Vacancy-mediated migration of La in tantalum(III) nitride (TaN) [No. 187] (Ta-site substitutional–vacancy pair, vacancy also on the Ta site) was studied in RPBE on r2SCAN geometries (remark: not checked against measurements; a structure wasn't relaxed in its final electronic state; activation energies built on it missed their lab check), where its in-plane migration barrier, (001) plane equals 4.14 eV, its upper-bound activation energy for migration in three dimensions equals 4.31 eV and its highest transition-state energy among the impurity hops, referenced to the ground-state impurity–vacancy complex equals 1.17 eV.
Within RPBE on r2SCAN geometries, Re migration by the interstitial mechanism in MoC [P-6m2] (remark: not checked against measurements) is found to have an in-plane migration barrier, (001) plane of 2.43 eV, an upper-bound activation energy for migration in three dimensions of 3.59 eV, a dissolution energy of Re at the rate-limiting saddle point (reference: bulk rhenium) of 11.30 eV, an energy cost of the true interstitial over the most stable form, where it replaces a host atom on its site of 0.20 eV and an interstitial migration energy Em along a path that never takes a substitutional site of 2.23 eV.
Vacancy-mediated migration of Ag in divanadium nitride (V2N) [No. 162] (replacing vanadium, with a vanadium-site vacancy as its partner) was studied in r²SCAN (remark: not checked against measurements; activation energies built on it missed their lab check), where its migration energy for three-dimensional diffusion equals 2.88 eV and its highest transition-state energy among the impurity hops, referenced to the ground-state impurity–vacancy complex equals 1.40 eV.
Within RPBE on r2SCAN geometries, vacancy-mediated migration of Mo in dinickel silicide (Ni2Si) [No. 62] (substitutional on the Ni site, paired with a Ni vacancy, b < a < c setting) (remark: not checked against measurements; activation energies built on it missed their lab check) is found to have an energy barrier for migration parallel to [010] of 1.64 eV, an upper-bound activation energy for migration in three dimensions of 2.21 eV and a highest transition-state energy among the impurity hops, referenced to the ground-state impurity–vacancy complex of 1.47 eV.